First-principles data

* Bi2ScAlO6 in P4/mmm: PBE ΔEf -2.0 eV atom⁻¹
* LiSe2O2Cl in Imm2, no. 44: r2SCAN+D3(BJ) reciprocal of the direction-averaged inverse hole effective mass 1.119 m₀